DFT results

Compound	Space group	Case	Method	Result
cubic ordered Ga0.25Al0.75N	No. 215	-	DFT (PBEsol)	lowest optical phonon at the zone centre (negative if imaginary) 242.7 cm⁻¹; mean electronic relative permittivity 4.904; long-wavelength refractive index (mean over directions) 2.215; birefringence (extraordinary less ordinary index) 0.000
hexagonal LaCd2	No. 191	-	DFT (PBEsol)	lowest optical phonon at the zone centre (negative if imaginary) 72.58 cm⁻¹
monoclinic W3Ag	No. 10	-	DFT (PBE)	lowest optical phonon at the zone centre (negative if imaginary) 29.09 cm⁻¹
chalcopyrite BeSnAs2	-	[110] axis strained by +1%, remaining dimensions unchanged	DFT (PBEsol)	lowest optical phonon at the zone centre (negative if imaginary) 76.27 cm⁻¹